First-principles data

1. 4H-indium nitride (space group P6₃mc), gap: HSE06, wavelength: 212, period: 110, width: 33, height: 165: Meep, on r²SCAN extinction ratio of the wire grid at 212 nm 38.7 dB, wire-grid transmission for the passed polarisation at 212 nm 29 %